First-principles data

At the DD-RSH-CAM level, a S dopant on an O site (S_O) in cubic Sc2O3 shows a closest sulfur–oxygen distance, charge state +6 of 1.48 angstrom, a S displacement from the ideal lattice site, charge state +6 of 1.81 angstrom, a closest sulfur–oxygen distance, charge state +4 of 1.58 angstrom, a S displacement from the ideal lattice site, charge state +4 of 1.87 angstrom, a closest sulfur–oxygen distance, charge state +2 of 1.66 angstrom and a S displacement from the ideal lattice site, charge state +2 of 0.81 angstrom.
At the r²SCAN level, a S dopant on an O site (S_O) in tetragonal PbTiO3 (P4mm) (on the 1b site with 1 Ti neighbours at a mean 1.76 Å) shows a closest sulfur–oxygen distance, charge state +6 of 1.52 angstrom and a S displacement from the ideal lattice site, charge state +6 of 2.06 angstrom.
At the HSE06 level, S on O's site in rhombohedral YOF (R-3m) shows a closest sulfur–oxygen distance, charge state +6 of 1.51 angstrom, a S displacement from the ideal lattice site, charge state +6 of 1.11 angstrom, a closest sulfur–oxygen distance, charge state +2 of 1.68 angstrom, a S displacement from the ideal lattice site, charge state +2 of 0.22 angstrom, a closest sulfur–yttrium distance, charge state 0 of 2.50 angstrom and a S displacement from the ideal lattice site, charge state 0 of 0.30 angstrom.
At the r²SCAN level, a S dopant on an O site (S_O) in tetragonal ZrO2 shows a closest sulfur–oxygen distance, charge state +6 of 1.55 angstrom, a S displacement from the ideal lattice site, charge state +6 of 1.96 angstrom, a closest sulfur–oxygen distance, charge state +2 of 1.67 angstrom and a S displacement from the ideal lattice site, charge state +2 of 0.12 angstrom.
According to DD-RSH-CAM, a S dopant on an O site (S_O) in corundum-type Ga2O3 (remark: this charge state isn't settled) has a closest sulfur–oxygen distance, charge state +6 of 1.51 angstrom, a S displacement from the ideal lattice site, charge state +6 of 1.41 angstrom, a closest sulfur–oxygen distance, charge state +5 of 1.51 angstrom, a S displacement from the ideal lattice site, charge state +5 of 1.51 angstrom, a closest sulfur–gallium distance, charge state 0 of 2.17 angstrom and a S displacement from the ideal lattice site, charge state 0 of 0.10 angstrom.